[DFT (r2SCAN)] cubic Ni-Al compound NiAl [Pm3̄m], (110)[001] shear with a fixed superimposed hydrostatic pressure of 8 GPa, other stresses relaxed to their hydrostatic values, stress and strain in excess of the hydrostatic preload (remark: not checked against measurements; in r2SCAN an instability sets in before the peak): ideal shear strength τ_max (first peak of true stress vs. strain) = 21.6 GPa, engineering shear strain γ at the ideal shear strength = 24.5 %